Calculated properties

compound  case  functional  remark  solute segregation energy, referenced to a substitutional site in bulk CoSi (negative values favour segregation) [eV]
P replacing Si at the coincidence heterointerface of CoSi(001) in the B20 structure and the Ti-terminated (111) face of TiN  most open Si site, solute density 1/1.15 nm⁻², coincidence cell 6:15, twist 0°, ε(TiN) = 1.5%, -2.4%  r2SCAN  not checked against measurements; an idealized interface, with no sites tried inside the TiN; the host has moments that may be an artifact; the interface was relaxed in a higher electronic state  -0.44
B substituting Si at the coincidence heterointerface of B20-structure CoSi(001) with O-terminated α-quartz SiO2(0001)  substitution at the most compressed Si site, coverage one solute per 1.54 nm², 8 and 7 surface cells matched, relative rotation 0°, SiO2 strained 2.9% and 1.8%  r2SCAN  not checked against measurements; an idealized interface, with no sites tried inside the SiO2; the partner has distorted; the host has moments that may be an artifact; the interface was relaxed in a higher electronic state  -0.71